OH-terminated α-cristobalite SiO₂(101) with 4.9 single Si-OH groups per nm², band of the symmetric C-H stretch of CH3 bonded to Si (2 modes per cell) at the reacting site after the step O-H* + SiMe3(NEt2) → O-SiMe2(NEt2)* + CH4, A_cell = 1.6 nm²
functional: PBEsol
remark: the product may have lower forms
bond length averaged over the stretching bonds: 1.104 Å